Calculations on Si2GeO6 (C2) (-1.6% biaxial strain in the (010) plane) with PBE yield a largest O–ligand distance in the first coordination shell of 1.754 Å and an out-of-plane strain normal to (010) of 0.624 %.